Simulation summary

Crystal & Case & Theory & Remark & Average Bader charge per Ga atom [e] & Average Bader charge per Cr atom [e] & Average Bader charge per N atom [e] \\
\hline
rock salt GaN with Cr on 25% of the cation sites & stress-free, one quasi-random Ga36Cr12N48 cell & r2SCAN+rVV10 & an electronic state is unsure & 1.76 & 1.63 & -1.73 \\